Crystal	Symmetry	Theory	Result	measured
InOI (indium oxyiodide)	#59	r²SCAN	ε∞ 4.71	-
rocksalt lead polonide	-	r²SCAN	ε∞ 35.01	-
K4Li3Be3(BF4)F12	#9	r²SCAN	ε∞ 1.71	-
CsYHgTe3	#63	r²SCAN	ε∞ 6.81	-
YBr4O(ClO2)	#2	r²SCAN	ε∞ 4.04	-
BeCN2	#7	r²SCAN	ε∞ 4.26; minimum optical phonon frequency at q = 0 200 1/cm; highest Γ-point phonon frequency including LO–TO splitting 1687 1/cm; mean infrared-active phonon frequency 820 1/cm	-
ScTaS4	#10	r²SCAN	ε∞ 9.92; lowest optical phonon frequency -119 1/cm; highest Γ-point phonon frequency including LO–TO splitting 371 1/cm; greatest of the three principal refractive indices 3.76; max. principal BEC of Sc 5.96 e	-
BiScO3	R3m	r²SCAN	ε∞ 4.79; minimum optical phonon frequency at q = 0 155 1/cm; highest Γ-point phonon frequency including LO–TO splitting 671 1/cm; mean infrared-active phonon frequency 237 1/cm	-
KGe5As5P2	P21/c	r²SCAN	ε∞ 9.10	-
LiSrAs	#194	r²SCAN	ε∞ 7.52	-
LiSCN (lithium thiocyanate)	#59	r²SCAN	ε∞ 3.36	-
MgGa2Te4	I-4	r²SCAN	ε∞ 7.73	-
Sn2TaF9	#164	HSE	ε∞ 2.35; minimum optical phonon frequency at q = 0 -46 1/cm; highest Γ-point phonon frequency including LO–TO splitting 695 1/cm	-
Cs2GeCl4	#42	r²SCAN	ε∞ 3.38	-
KCuZrSe3	#63	r²SCAN	ε∞ 8.75; minimum optical phonon frequency at q = 0 36 1/cm; highest Γ-point phonon frequency including LO–TO splitting 249 1/cm	-
Cs2ZrSeCl4	P4/mmm	r²SCAN	ε∞ 3.35; lowest optical phonon frequency -44 1/cm; highest Γ-point phonon frequency including LO–TO splitting 307 1/cm; greatest of the three principal refractive indices 2.16; max. principal BEC of Zr 10.09 e	-
CsVTeO6	#46	r²SCAN	ε∞ 4.60; lowest optical phonon frequency 56 1/cm; highest Γ-point phonon frequency including LO–TO splitting 1002 1/cm; greatest of the three principal refractive indices 2.21; max. principal BEC of V 7.71 e	-
NaSeO2F	#9	r²SCAN	ε∞ 2.65; minimum optical phonon frequency at q = 0 73 1/cm; highest Γ-point phonon frequency including LO–TO splitting 933 1/cm; mean infrared-active phonon frequency 146 1/cm	-
Li3VO4	Pmn21	r²SCAN	ε∞ 3.06; lowest optical phonon frequency 145 1/cm; highest Γ-point phonon frequency including LO–TO splitting 941 1/cm; Pekar factor 1/ε∞ − 1/ε_0 0.173	-
TlNbOCl4	#5	r²SCAN	ε∞ 4.27	-
CsYS2	#166	r²SCAN	ε∞ 4.56; lowest optical phonon frequency 62 1/cm; highest phonon frequency 310 1/cm	-
KH3F4	R3	r²SCAN	ε∞ 1.57; minimum optical phonon frequency at q = 0 39 1/cm; highest Γ-point phonon frequency including LO–TO splitting 3010 1/cm	-
LiAsSe2	Cc	r²SCAN	ε∞ 11.14	-
K2HfO3	Cmcm	r²SCAN	ε∞ 2.87; minimum optical phonon frequency at q = 0 -65 1/cm; highest Γ-point phonon frequency including LO–TO splitting 770 1/cm	-
macedonite (lead titanate)	-	r²SCAN	ε∞ 6.37	electronic permittivity 6.25
TlErP2Se6	P21	r²SCAN	ε∞ 7.55	-
Pb2Ta2O7 (lead pyrotantalate)	#36	HSE	ε∞ 4.96; minimum optical phonon frequency at q = 0 38 1/cm; highest Γ-point phonon frequency including LO–TO splitting 874 1/cm	-
YNbO4 (yttrium niobate)	#141	r²SCAN	ε∞ 3.77; minimum optical phonon frequency at q = 0 87 1/cm; highest Γ-point phonon frequency including LO–TO splitting 907 1/cm	-
YInO3	R3c	r²SCAN	ε∞ 4.11; minimum optical phonon frequency at q = 0 142 1/cm; highest Γ-point phonon frequency including LO–TO splitting 615 1/cm	-
K2TcH9	#189	r²SCAN	ε∞ 2.71; minimum optical phonon frequency at q = 0 59 1/cm; highest Γ-point phonon frequency including LO–TO splitting 2010 1/cm	-
Cs2PoSeS	Cc	r²SCAN	ε∞ 6.38; minimum optical phonon frequency at q = 0 35 1/cm; highest Γ-point phonon frequency including LO–TO splitting 298 1/cm; mean infrared-active phonon frequency 62 1/cm	-
Cs3GaWO6	Cmc21	r²SCAN	ε∞ 2.81; minimum optical phonon frequency at q = 0 18 1/cm; highest Γ-point phonon frequency including LO–TO splitting 940 1/cm	-